DFT results

| compound | space group | case | theory | remark | result |
|---|---|---|---|---|---|
| monoclinic ZrO₂ | - | Sr-Nb pair (Sr_{Zr}–Nb_{Zr}), charge 0, spin 1/2, about C1 symmetry, nucleus: Zr with 7 O at 2.03 to 2.48 Å, 2.04 Å from the atom with the most spin | DD-PBE0 on HSE06 geometries | this charge is never the stable one; the isotropic part is numerically unsure by about 3 MHz; the isotropic part lacks core polarization | a_iso(⁹¹Zr) 13.7 MHz |
| zinc-blende GaP | F-43m | vacancy-N pair (V_{Ga}–N_{P}), global-minimum configuration found for each charge state | HSE | not checked against measurements | E_f(strained) − E_f(unstrained) for q = -3 at EF = E_VBM, hydrostatic ΔV/V0 = -1.5% -216 meV; E_f(strained) − E_f(unstrained) for q = -3 at EF = E_VBM, hydrostatic ΔV/V0 = +1.5% 188 meV; strain-induced change in formation energy of the defect in charge state -3 with the Fermi level at the valence band maximum, most favourable orientation, (001) biaxial strain of -2% -610 meV; strain-induced change in formation energy of the defect in charge state -3 with the Fermi level at the valence band maximum, most favourable orientation, (001) biaxial strain of +2% -159 meV; change in defect formation energy at -1% strain under uniaxial stress along [110] for charge state -3, most favorable orientation, Fermi level at the VBM -287 meV; change in defect formation energy at +1% strain under uniaxial stress along [110] for charge state -3, most favorable orientation, Fermi level at the VBM -58 meV |
| non-crystalline In-Ga oxide of metal composition In:Ga = 1:1 | - | Ga atom (bonded to 5 O; 3.74 Å from the defect) at an O vacancy (charge +2; the missing O was bonded to 3 Ga; nearest metals Ga at 2.0 Å, Ga at 2.2 Å, Ga at 2.3 Å, Ga at 3.2 Å and In at 3.5 Å) | HSE06 on r2SCAN geometries | such values missed their lab check; a learned potential made the glass; the sign means little, as η is near 1 | ⁷¹Ga quadrupolar coupling constant C_Q 21.3 MHz |
| a single Ti adatom on Ag(111) under 1.5% of biaxial compression | - | - | RPBE | the same calculation in r2SCAN+rVV10 missed its lab check on metal adatoms | adatom adsorption energy, E_ads = E(slab+atom) − E(slab) − E(atom) -2.096 eV |
| amorphous In-Ga oxide (In:Ga = 2:1) | - | O atom (bonded to 1 In and 2 Ga; 3.82 Å from the defect) at an O vacancy (charge 0; the missing O was bonded to 1 In and 2 Ga; nearest metals Ga at 1.5 Å, In at 2.1 Å, Ga at 2.1 Å, In at 3.0 Å and In at 3.5 Å) | LAK on r2SCAN geometries | such values missed their lab check; a learned potential made the glass | NQCC C_Q for ¹⁷O 5.57 MHz |
| amorphous In-Ga-Zn-O (In:Ga:Zn = 5:1:3) | - | hydroxyl's O at an O vacancy holding two H (charge +2) | r2SCAN ΔSCF | a learned potential made the glass; some sites include a lasting rearrangement of the glass | 1σ scatter in ΔEB(O 1s) over 6 sites 0.29 eV |
| bare Pd(111) substrate | - | ordered monolayer of the phosphonic acid C10H6F17O3P (R-PO(OH)2 → RPO3H* + ½ H2, R = 1H,1H,2H,2H-perfluorodecyl), coverage 2.54 molecules nm⁻², 1 per surface cell | optB88-vdW on rev-vdW-DF2 geometries | not checked against measurements; r2SCAN+rVV10's magnetism here may be an artefact; without spin, though the layer may be magnetic | energy change per molecule on reaction of the gas with the uncoated surface (negative if energy is released) -2.08 eV |
| wurtzite GaN | P63mc | As on N's site next to Mn on Ga's site, charge +2, spin 1, about C3v symmetry, nucleus: Ga with 4 N at 1.94 to 1.98 Å, 4.75 Å from the atom with the most spin | HSE | the isotropic part lacks core polarization | ⁶⁹Ga isotropic hyperfine coupling 2.62 MHz; ⁶⁹Ga anisotropic hyperfine parameter b (A∥ = a + 2b) 0.53 MHz |
| hexafluoroacetylacetone (enol) adsorbed on fluorinated anatase TiO2(101), with 5.2 terminal F and 5.2 bridging F per nm² | - | coverage 0.86 per nm², intact | r2SCAN+rVV10 | - | surface deformation energy 0.02 eV; deformation energy of the adsorbate 0.02 eV; interaction energy of the strained adsorbate and surface in the distortion/interaction analysis -0.60 eV; Ec^nl contribution to E_ads -0.39 eV |
| an antiparallel bilayer of H-WTe2 on GaS with its upper layer shifted 7/12 of the cell's long diagonal from AbbA AcA stacking | - | sites lettered from the bottom, anions in capitals, strained to a common lattice, AbbA BaB is at 1/3 | r2SCAN+rVV10 | not checked against measurements | stacking energy relative to AbbA BaB 20.07 meV per unit cell; interlayer spacing d (between the facing atomic planes) 3.513 Å; Δφ (electrostatic potential in vacuum, above minus below) -20.4 mV |
| AlTi | P4/mmm | V_Al–Br complex, Br neighbouring 8 Ti and 4 Al, vacancy creation included, Br from HBr precursor giving off H₂, Al removed to its elemental phase | r²SCAN | not checked against measurements; run without spin, though r2SCAN would give the crystal moments | heat of solution without zero-point correction 2.84 eV; E_sol (with ZPE) 2.83 eV |
| Ce-substituted Pca2₁ ZrO₂, 6.25% of cation sites | - | (001) film biaxially strained by +2%, one Zr₃₀Ce₂O₆₄ SQS, P reversal in 32 f.u., lowest path found, path unconstrained | r2SCAN+rVV10 | - | transition-state volume per cation 35.57 Å^3; calculated energy gap (at the transition state) 2.35 eV |
| zinc-blende CdTe | F-43m | substitutional K impurity at the Cd site (K_{Cd}) | DD-RSH-CAM | spin-orbit coupling matters here, and is left out; a lower state may be missing; this method missed its lab check | (1+/1-) defect level above the top of the valence band 0.64 eV; (1+/1-) defect level below the bottom of the conduction band 1.32 eV |
| hexagonal La₂O₃ | P-3m1 | vacancy-F pair (V_{La}–F_{O}), charge -3, spin 1/2, on the O site with 4 La at a mean 2.39 Å, about Cs symmetry, nucleus: La with 7 O at 2.37 to 2.80 Å, 3.86 Å from the atom with the most spin | PBEsol on HSE06 geometries | - | spin density integrated over the atom's Voronoi cell 0.075 electrons |
| In-site-doped In₂O₃ (Ia-3) with [B]/([B] + [In]) = 3.12% (9.5×10²⁰ cm⁻³) | - | neutral impurity under periodic boundary conditions, site surrounded by 6 O, site-symmetry group 1, cell held at the undoped r2SCAN lattice, without spin-orbit coupling | HSE06 on r2SCAN geometries | not checked against measurements; another form is close in energy, and other methods may prefer it | calculated mean energy of the in-gap impurity band above the valence band maximum 0.18 eV; calculated minimum energy E_min of the impurity-derived gap states (vs. VBM) 0.11 eV; calculated upper edge of the in-gap impurity band relative to the VBM 0.26 eV; in-gap impurity band (IB) occupancy 100 %; proportion of the impurity-induced gap states residing on boron 0.0 %; projection of the in-gap impurity band onto the atoms adjacent to B 52 % |
| amorphous In-Ga-Zn-O (In:Ga:Zn = 1:4:1) | - | Ga atom (bonded to 5 O; 3.81 Å from the defect) at interstitial H (charge -1; as a hydroxyl; nearest metals Ga at 2.3 Å, Zn at 2.6 Å, Ga at 2.6 Å, In at 2.8 Å and Zn at 2.9 Å) | r²SCAN | not checked against measurements; a learned potential made the glass; metals trap two of the electrons, and in HSE06 such forms are almost never as stable as charge +1; includes a lasting rearrangement of the glass; without the cell's charged background, about 0.2 eV higher per unit of positive charge; with the core hole its sign may differ | ΔEB(Ga 1s, initial state) with respect to the pristine-film Ga average 0.36 eV; Ga 1s binding energy shift without final-state effects, relative to the same atom in the absence of the defect -0.08 eV |
| HfSiO₄ with an amorphous structure | - | reaction Si-O + HCl → Si-Cl + H-O of one molecule with one Si-O bond, attack at the Si of one SiO4 unit, 1.62 Å bond taken as typical, leaving O shared by 2 Si with a bridging angle of 138° | r2SCAN+rVV10 | barely checked against measurements; a learned potential made the glass; other bonds change too; probably about 0.2 eV too low, to judge by coupled cluster on molecules; the search is unsure in glasses with a metal; includes the molecule's move from another atom, where it may react more easily; the attacked bond doesn't fully break | activation energy Ea from the lowest-energy pre-reaction state at the bond 0.90 eV |
| Pt | Fm-3m | free-standing (111) slab, 1.13 nm thick,, 5-atomic-layer slab, ordered H adsorption on the top side at a coverage of 7.5 × 10¹⁴ atoms/cm², conduction along [1-21] at 300 K | r2SCAN on rescaled PBEsol geometries | not checked against measurements | Sharvin conductance per unit width 24.0 G₀/nm; ballistic conductance per unit cross-sectional area 1.63 ×10¹⁵ S/m²; (G_bal/A)/(G_bal/A)_bulk 0.793; conductivity relative to bulk at the same constant relaxation time 0.572; ballistic conductance relative to the clean film along the same crystal direction 0.918 |
| perovskite SrHfO3 with 1 Zn for Sr in 8 formula units | - | stress-free, space group Pm, pseudocubic axes a ≤ b ≤ c | PBEsol on r2SCAN+rVV10 geometries | this method missed its lab check | optical relative permittivity parallel to a 4.52; ion-clamped dielectric constant along b 4.42; high-frequency dielectric constant along c 4.45 |
| monoclinic HfO₂ | P2₁/c | Y-N pair (Y_{Hf}–N_{O}), charge -1, spin 1/2, on the O site with 4 Hf at a mean 2.20 Å, about C1 symmetry, nucleus: N with 3 Hf at 2.15 to 2.22 Å and 1 Y at 2.45 Å, part of the defect and with the most spin | r2SCAN on HSE06 geometries | this charge is never the stable one; in a test radical the isotropic part was over 25% off the all-electron value | a_iso(¹⁴N) 40.7 MHz; dipolar hyperfine coupling T of ¹⁴N (A∥ = A_iso + 2T) 36.1 MHz |
| clean AlN(10-10) | - | surface Al atom (bonded to 3 N, and to C of the adsorbate; level with the adsorbate-free surface's top heavy atom) beside intact adsorbed hexafluorobutadiene, surface coverage 1.08 nm⁻² | HSE06 ΔSCF on r2SCAN+rVV10 geometries | its lab check passed, but had no case like this; at best metastable, as a reacted form is lower | Al 2p3/2 core-level shift with respect to the substrate line 0.80 eV |
| bare NiSi(010), in the setting Pnma, whose b is the shortest axis | - | Ta atom (in C8H24N4Ta; bonded to 4 N, and to 2 Ni of the surface) of reacted Ta(NMe2)5 (split into C8H24N4Ta (on Ni and Si) and C2H6N (on Ni and Si)), coverage 0.44 per nm² | PBEsol ΔSCF on r2SCAN+rVV10 geometries | its lab check passed, but had no case like this; the thin slab distorts; the surface is metastable, as it has a lower form; its calibration, in a metal, may not carry over; other products may be lower; less sure for a transition metal in a compound | EB(Ta 4f7/2) (EF = 0, calibrated to one experimental line) 23.98 eV |
| homogeneous gas reaction in which RhCl(PF₃) oxidatively adds H₂S to afford RhH(SH)Cl(PF₃) | - | - | PW6B95-D3(BJ)//ωB97X-D3(BJ) | the same calculation in ωB97M-V missed its lab check on transition metals' reaction enthalpies | enthalpy change from reactants to products at 298 K -106.3 kJ/mol |
| TiSi | Pnma | substitutional vanadium impurity at the Si site, element-rich limits at μi = μi(pure element) or where a vacancy formation energy reaches zero, other compounds neglected | r²SCAN | not checked against measurements | solution energy of V under Ti-rich conditions, relative to bulk V 0.94 eV; solution energy of V under Si-rich conditions, relative to bulk V 2.55 eV |
| LiF(100) | - | ligand transfer F* + Al(NMe2)3 → NMe2* + AlF(NMe2)2, which hands NMe2 to a top Li atom (originally bonded to 5 F), 1.18 nm² surface cell | HSE06-D3(BJ)//r2SCAN+rVV10 | not checked against measurements; a surface atom is also pulled from its site; the product has a lower form | ΔE (separated reactants → separated products) 2.57 eV; desorption energy of the gaseous reaction product 2.35 eV |
| amorphous In-Ga-Zn-O (In:Ga:Zn = 2:1:3) | - | O atom (bonded to 2 In and 2 Zn; 2.97 Å from the defect) at an O vacancy holding two H (charge +2; as one H on metal and a hydroxyl; the missing O was bonded to 3 In and 1 Zn; nearest metals In at 2.1 Å, In at 2.1 Å, Zn at 2.5 Å, In at 2.6 Å and Zn at 3.2 Å) | LAK on r2SCAN geometries | such values missed their lab check; a learned potential made the glass | NQCC C_Q for ¹⁷O -1.37 MHz |
| bare Cu(100) substrate | - | ordered monolayer of the thiol C7H8S (R-SH → RS* + ½ H2, R = benzyl), coverage 5.26 molecules nm⁻², 2 per surface cell | BEEF-vdW on rev-vdW-DF2 geometries | this kind of calculation missed its lab check; without the metal adatoms that real thiolates bind; such changes were mostly too negative | coating-induced work function change -1.04 eV |
| ZrHfO₄ | Pc | H-Sc pair (Hᵢ–Sc_{Hf}), ordered alloy, ground-state structure in each charge state | HSE | not checked against measurements | relaxation volume ΔV_rel of the +1 charge state, Fermi energy at the valence band edge 2.2 Å^3; relaxation volume in charge state +1 with the Fermi level at the conduction band minimum 4.0 Å^3 |
| CHOH adsorbed on Mo(110) with a precoverage of 1.7 C₆H₆ nm⁻² | - | surface cell area 1.75 nm² | r2SCAN+rVV10//rev-vdW-DF2 | the same calculation in rev-vdW-DF2 missed its lab check on clean surfaces | E_form (ref. CH₄(g), H₂O(g), H₂(g)) 1.16 eV |
| RhSi | Pnma | substitutional Ta impurity at the Si site (Ta_{Si}) | RPBE on r2SCAN geometries | not checked against measurements | defect formation energy of dissolved Ta, chemical potentials fixed by bulk Ta and bulk Si 2.03 eV |
| 2H-phase WSe₂ (P63/mmc) with 12.5% substitution of V for W (dopant density 2.0×10²¹ cm⁻³) | - | bulk layered structure, periodically repeated neutral impurities, r2SCAN+rVV10 lattice of the pure host, spin-orbit coupling not included | TASK on r2SCAN+rVV10 geometries | the same calculation in HSE06 missed its lab check | calculated shift in bandgap energy from the undoped to the doped crystal (host-like band edges) -0.169 eV |
| hydroxylated α-Al₂O₃(0001) slab carrying 15.3 bridging OH groups per square nanometre | - | reaction O-H* + SiH2(NMe2)2 → O-SiH2(NMe2)* + HNMe2 (first ligand exchange), 1.37 nm² supercell | r2SCAN+rVV10 | this method missed its lab check on barriers | E_act (adsorbed reactants → TS) 0.61 eV; TS energy relative to isolated reactants -0.07 eV; reverse barrier from the adsorbed products 1.23 eV; effective barrier with desorption included (largest climb from any state to a later one along the reaction path) 0.67 eV |